HSE06 with spin-orbit coupling where it matters, over all directions run on ordered ZrSe2.5S0.5 (Pm, no. 6), carriers: electrons finished: electron effective mass = 0.34 m0
AMSET without the carriers' screening of phonons (r²SCAN's bands fitted to HSE06's, with spin-orbit coupling) run on CuAu2TaTe4 (P-42c, no. 112) finished: Fröhlich scattering fraction for electrons in the impurity-free crystal at 600 K = 86 %, n-type power factor anisotropy at 600 K (AMSET, best-axis peak over worst-axis value at the same doping) = 4.2, maximum n-type power factor along the best axis at 600 K (AMSET) = 15.1 μW/(cm K²), electron conductivity σn at 600 K (10¹⁹ electrons/cm³, AMSET) = 20 S/cm, electron drift mobility μ computed using AMSET at a carrier density of 10¹⁹ cm⁻³ and 600 K = 12 cm2/V·s
G₀W₀@r²SCAN run on alpha′-Ag3In (Pm-3m, no. 221) finished: G0W0 electron lifetime at 2 eV = 12.9 fs, λ_IMFP of electrons at an energy of 2 eV (G0W0) = 16.8 nm, λ_IMFP of electrons at an energy of 5 eV (G0W0) = 4.7 nm, G0W0 quasiparticle lifetime of holes 2 eV below the Fermi level = 11.9 fs, hole IMFP at 2 eV (G0W0) = 10.8 nm
r2SCAN run on CoZn (C222_1, no. 20) finished: magnetic moment per atom = 0.84 μB/atom